{"formula": "YPdGa2", "sg": "Cmcm", "xc": "r2SCAN", "Fermi velocity [10⁵ m/s]": 6.13}
{"formula": "K2Se5", "sg": "P212121", "xc": "r²SCAN+rVV10", "energy of formation [eV/atom]": -0.69}
{"formula": "CdI", "sg": "Pnnm", "xc": "r²SCAN+rVV10", "volume [Å³/atom]": 34.7}
{"formula": "ScSnSbO6", "sg": "Cmmm", "xc": "r2SCAN", "shear modulus [GPa]": 98, "Young's modulus [GPa]": 251}
{"formula": "K2YO2", "sg": "P-3m1", "xc": "r2SCAN", "phonon-limited resistivity at 300 K [μΩ cm]": 3.6}
{"formula": "Ti7Ta", "sg": "Amm2", "xc": "r2SCAN", "volume [Å³/atom]": 17.4}
{"formula": "LiScSe2", "sg": "I41/amd", "case": "no spin", "xc": "r2SCAN", "density [g/cm³]": 4.26, "cohesive energy [eV/atom]": 4.46}
{"formula": "BaPt4Si6P6", "sg": "R-3", "xc": "r²SCAN+rVV10", "density [g/cm³]": 7.44, "energy above competing phases [meV/atom]": -83, "cohesive energy [eV/atom]": 5.27}